With HSE06+rVV10 on r²SCAN+rVV10 geometries, we obtain for lone potassium adatom on suspended monolayer graphene with a carbon monovacancy (remark: the same calculation in r2SCAN+rVV10 missed its lab check) an E_bind at the most favourable binding site, free-atom reference, positive when bound of 2.54 eV, an energy at the top of the pass-through barrier, relative to the atom far from the sheet of 6.49 eV, an energy relative to an adatom on the pristine sheet at its deepest site of -1.20 eV and an energy difference between the penetration transition state and an adatom on the pristine sheet, positive if the transition state is higher of 7.83 eV.
With HSE06+rVV10 on r²SCAN+rVV10 geometries, we obtain for one W atom on free-standing monolayer GaSe with one Se vacancy in the upper face (remark: the same calculation in r2SCAN+rVV10 missed its lab check) an E_bind at the most favourable binding site, free-atom reference, positive when bound of 6.62 eV, an energy at the top of the pass-through barrier, relative to the atom far from the sheet of -1.34 eV, an energy relative to an adatom on the pristine sheet at its deepest site of -5.63 eV and an energy difference between the penetration transition state and an adatom on the pristine sheet, positive if the transition state is higher of -0.34 eV.
Calculations on isolated Cs atom on suspended pristine single-layer h-BN with HSE06+rVV10 on r²SCAN+rVV10 geometries (remark: the same calculation in r2SCAN+rVV10 missed its lab check) yield an E_bind at the most favourable binding site, free-atom reference, positive when bound of 0.28 eV and an energy at the top of the pass-through barrier, relative to the atom far from the sheet of 13.68 eV.
Calculations on free-standing defect-free H-phase MoS2 monolayer with one Rh adatom, at 2% biaxial tensile strain with r²SCAN+rVV10 (remark: this method missed its lab check) yield an E_bind at the most favourable binding site, free-atom reference, positive when bound of 3.09 eV, an energy at the top of the pass-through barrier, relative to the atom far from the sheet of -0.18 eV, an E_f at the lowest-energy site (μ_Rh = bulk Rh) of 2.69 eV and an energy relative to bulk Rh at the transition state for passing through of 5.61 eV.